First-principles data

* polar o-phase (Pca21) ZrO$_{2}$ (011) film with 8 layers of metal ions and vacuum on both sides, top and bottom surfaces each with 4 adsorbed H$_{2}$O per 38 Å² cell, polar direction c: LDA on r2SCAN+rVV10 geometries (remark: the same calculation in r2SCAN+rVV10 missed its lab check; includes the effect of the field from its faces' net charge; the bare film is only metastable) adsorption energy per H$_{2}$O relative to the bare film (negative if favorable) -1.557 eV
* amorphous In-Ga oxide (In:Ga = 1:5), Ga atom (with a share of the trapped electrons; neighbours O at 1.91, 1.91 and 1.94 Å; nearest metal Ga at 2.49 Å; 2.48 Å from the defect) at an O vacancy holding one H (charge -1; as H on metal; the missing O was bonded to 3 Ga; nearest metals Ga at 1.6 Å, Ga at 1.8 Å, Ga at 2.5 Å, Ga at 3.4 Å and Ga at 3.6 Å): r2SCAN ΔSCF (remark: not checked against measurements; a learned potential made the glass; metals trap two of the electrons, and in HSE06 such forms are almost never as stable as charge +1; without the cell's charged background, about 0.2 eV higher per unit of positive charge) XPS chemical shift ΔE$_{b}$ of the Ga 2p level relative to its mean in the defect-free film -0.62 eV
* V_O–2H complex near the interface of m-HfO$_{2}$(001) on a-SiO$_{2}$, d = 0.2 Å from interface 1 into m-HfO$_{2}$: HISS (remark: one site in one model; the same calculation in HSE06 missed its lab check) defect level (0/-2) measured from the valence band edge of monoclinic HfO$_{2}$ 5.83 eV
* H interstitial near the Ge(111) interface with GeO$_{2}$, 6.2 Å from interface 1 into the Ge, q = +1: bonded to 2 Ge, q = -1: bonded to 1 Ge: TASK (remark: one site in one model; the same calculation in HSE06 missed its lab check) U_eff (q = 0) -0.31 eV
* polar Pca2₁ phase of ZrO$_{2}$ with 6.25 cat.% Ga and compensating vacancies on 1.56% of O sites, (001) film, -3% biaxial strain, Zr$_{30}$Ga$_{2}$O$_{63}$ SQS cell, homogeneous polarization switching via the tetragonal phase: DFT-PBEsol (remark: the same calculation in r2SCAN+rVV10 missed its lab check; real films switch at far lower fields) E$_{c}$ (intrinsic, max. path slope, forward) 10.5 MV/cm, E$_{c}$,int from the path's maximum slope, backward direction 6.3 MV/cm
* β-N$_{4}$Si$_{3}$, $\mathrm{Na_{i}}$, net charge +1 e: DFT-PBEsol (remark: rough, as an atom is too loosely held to be harmonic) Na–N stretching force constant for the 6 nearest N neighbors 0.4 eV/Å²
* amorphous 1:2:1 indium-gallium-zinc oxide, O atom (of those within 4 Å) whose 1s level changes most at an O vacancy (charge +2): r2SCAN with a full core hole (remark: such values missed their lab check; a learned potential made the glass; some sites aren't minima in HSE06; some sites include a lasting rearrangement of the glass) average defect-induced shift in the oxygen K-edge absorption onset over the 6 sites with 2 Ga and 1 Zn bonded neighbours, each referenced to the same atom without the defect -0.21 eV, average defect-induced shift in the oxygen K-edge absorption onset over the 3 sites with 2 Ga and 2 Zn bonded neighbours, each referenced to the same atom without the defect -0.21 eV, O K-edge XANES onset-energy shift relative to the defect-free host at the same atom, averaged over the 3 sites coordinated by 3 Ga -0.07 eV, average defect-induced shift in the oxygen K-edge absorption onset over the 3 sites with 2 In and 1 Ga bonded neighbours, each referenced to the same atom without the defect -0.29 eV, average defect-induced shift in the oxygen K-edge absorption onset over the 3 sites with 1 In and 2 Ga bonded neighbours, each referenced to the same atom without the defect -0.19 eV, O K-edge XAS onset shift versus the same atom in the defect-free cell, averaged over 4 sites with 1 In, 2 Ga and 1 Zn neighbours -0.11 eV
* HfO$_{4}$Zr (Pc), $\mathrm{F_{O}}$, O site, 1 Hf + 2 Zr neighbours at a mean 2.11 Å, net moment 0 μB at charge +1 and 1 μB at charge 0, metastable form at charge +1: HISS (remark: from an extrapolated curve; such barriers missed their lab check, and real ones can be far lower) classical electron-capture energy barrier from the crossing of the configuration-coordinate curves, initial charge +1 0.03 eV, Marcus barrier for conduction-band electron capture by the +1 charge state 0.04 eV
* m-HfO$_{2}$, $\mathrm{Lu_{Hf}}$–$\mathrm{Si_{Hf}}$ pair, charge 0, spin 1/2, about C1 symmetry, nucleus: O with 3 Hf at 2.05 to 2.12 Å, 2.72 Å from the atom with the most spin: DFT-HSE06 (remark: a lower, rearranged state exists) atomic p spin population ρ$_{p}$ (PAW sphere) 0.013 electrons
* Co(CH$_{2}$CHCH$_{2}$)(CO)$_{3}$* → Co(CH$_{2}$CHCH$_{2}$)(CO)$_{2}$* + CO* over CoSi(100) terminated by Co and Si, Cl precoverage 6.4 nm⁻², slab cell with a surface area of 1.56 nm²: harmonic transition-state theory on r2SCAN+rVV10//rev-vdW-DF2 (remark: the same calculation in rev-vdW-DF2 missed its lab check on clean surfaces' barriers; the barrier may be too high, as the path starts above the reactants' lowest state; the saddle has no imaginary mode on a rigid slab; the surface itself rearranges; the energy of spin polarization is rev-vdW-DF2's; the layer rearranges into a higher form than its reference, and a lower one may exist; the slab's lower magnetic state isn't used; may be too fast, as any rise to the separated fragments isn't counted) log10 of the unblocked reaction probability per gas-surface encounter at 300 °C (no blocking by the layer) -10.6
* a single Mn adatom at a close-packed step of Rh(100): transition-state theory on RPBE with PBEsol's prefactor (remark: the same calculation in r2SCAN+rVV10 missed its lab check on barriers; the prefactor is assumed, and may be tenfold off) Γ$_{ex}$ per path for step descent at 25 °C 1.1e-05 s⁻¹, Γ$_{ex}$ per path for step descent at 100 °C 0.036 s⁻¹, Γ$_{ex}$ per path for step descent at 250 °C 370 s⁻¹, Γ$_{ex}$ per path for step descent at 400 °C 62000 s⁻¹
* amorphous In-Ga mixed oxide with a molar In-to-Ga ratio of 2:1, O atom (bonded to 4 In; 3.24 Å from the defect) at an O vacancy (charge 0; the missing O was bonded to 3 In; nearest metals In at 1.6 Å, In at 1.9 Å, In at 2.3 Å, In at 3.3 Å and In at 3.5 Å): LAK on r2SCAN geometries (remark: such values missed their lab check; a learned potential made the glass) ¹⁷O QCC (C_Q) 1.59 MHz
* α-quartz O$_{2}$Si (P3$_{2}$21), $\mathrm{Te_{O}}$, charge +1, spin 1/2, about C1 symmetry, nucleus: Te with 2 Si at 2.45 to 2.47 Å, part of the defect and with the most spin: PBEsol on HSE06 geometries (remark: the isotropic part lacks core polarization; in a test radical the isotropic part was over 25% off the all-electron value) Fermi contact hyperfine coupling of ¹²⁵Te 417 MHz, anisotropic ¹²⁵Te hyperfine constant b (A∥ = a + 2b) -973 MHz
* cubic AsIn (F$\bar{4}$3m), (111)[11$\bar{2}$] shear loading, all other σ$_{ij}$ = 0: DFT-r2SCAN deformation energy (1.4% strain in shear) 0.4 meV/atom, deformation energy (3.5% strain in shear) 2.4 meV/atom, deformation energy (7% strain in shear) 9.1 meV/atom, deformation energy (10.5% strain in shear) 19.8 meV/atom, deformation energy (14% strain in shear) 33.8 meV/atom, deformation energy (17.5% strain in shear) 50.6 meV/atom
* bcc W Σ3 (112)[1$\bar{1}$0] coherent twin boundary with Al at the boundary, substitutional solute on the W site, 8.13 atoms nm⁻²: LAK + Landauer transport (remark: the same calculation in r2SCAN missed its lab check on pure metals' clean boundaries; may not be converged) segregation-induced change in GB specific resistance 1.09 fΩ m², areal resistance 2.19 fΩ m², average probability of electron reflection 61.6 %, Landauer conductance per unit area 0.2810 ×10¹⁵ S/m²
* As3≡Ga• dangling bond near the HfO$_{2}$/GaAs(110) interface, 1.0 Å into the GaAs from interface 2, the lower (110) face of GaAs against HfO2, total charge 0, reaction: Ga• + NH3 → Ga-NH2 + H: HISS + transition-state theory with a kT/h prefactor (remark: one path at one site in one model; the released atom ends up bonded, not free; not checked against measurements) log10(k$_{rev}$/s⁻¹) with zero-point energy correction at 125 °C -0.4, log10(k$_{rev}$/s⁻¹) with zero-point energy correction at 400 °C 5.3